Computed values

Q: What does r2SCAN give for GaRuSbO6 (P42nm)?
A: The square root of the per-axis mean-square displacement (MSD) of Ga at 0 K is 0.035 Å, the square root of the per-axis mean-square displacement (MSD) of Ru at 0 K is 0.028 Å, the square root of the per-axis mean-square displacement (MSD) of Sb at 0 K is 0.028 Å and the square root of the per-axis mean-square displacement (MSD) of O at 0 K is 0.051 Å.

Task: estimate the r2SCAN result for zinc orthotitanate (Zn2TiO4) (#227).
Answer: vibrational free energy F_vib at T = 50 K 63 meV atom⁻¹, vibrational free energy F_vib at T = 100 K 62 meV atom⁻¹, vibrational free energy F_vib at T = 200 K 53 meV atom⁻¹, vibrational free energy F_vib at T = 298 K 36 meV atom⁻¹, vibrational free energy F_vib at T = 600 K -52 meV atom⁻¹ and vibrational free energy F_vib at T = 1000 K -224 meV atom⁻¹

Task: estimate the r2SCAN result for C5Hf8N3 (#166).
Answer: first moment of the normalized hafnium partial phonon density of states 152 cm⁻¹, first moment of the normalized carbon partial phonon density of states 586 cm⁻¹ and first moment of the normalized nitrogen partial phonon density of states 473 cm⁻¹

Q: What does r²SCAN+U give for B2NiO6Sr2 (#12) (600 K)?
A: The wavenumber below which vibrational modes carry 50% of the heat current is 73 cm⁻¹ and the wavenumber below which vibrational modes carry 90% of the heat current is 265 cm⁻¹.